First-principles data

SevenNet-l3i5 (machine-learned potential) run on MgCd₃Ga₅ (#42) (remark: doubtful: it relaxed to a cell whose proportions differ from the given one's by over 8%) finished: volume = 21 Å³ per atom
PET-MAD-S 1.6+D3(BJ) (machine-learned potential) run on In₃GaTeSe₂S (#10) finished: volume = 29 Å³ per atom
PET-OMat-S (machine-learned potential) run on VGaO₃ (#63) (remark: not the ground state) finished: volume = 11 Å³ per atom
r2SCAN meta-GGA run on CaMgGa3 (I-4m2) finished: volume = 21 Å³ per atom
PET-OMat-S (machine-learned potential) run on CrAs2 (Cmc21) finished: volume = 15 Å³ per atom
GGA-PBEsol run on YPt₂Sn (#194) finished: volume = 20 Å³ per atom
GGA-PBEsol run on LaCaAu₂Ga₂ (#12) finished: volume = 22 Å³ per atom
GGA-PBEsol run on Ta₂Rh₃ (#43) finished: volume = 15 Å³ per atom
r2SCAN+D3(BJ)-ATM+SOC run on Au2Cu2SnSb (I4mm) finished: volume = 18 Å³ per atom
PET-OMat-S (machine-learned potential) run on HfCu2Ni (Pmn21) finished: volume = 14 Å³ per atom
HSE06 hybrid DFT run on MgY₂MnB (#123) finished: volume = 23 Å³ per atom
PET-OMat-S (machine-learned potential) run on HfV₃Bi₂ (#63) finished: volume = 21 Å³ per atom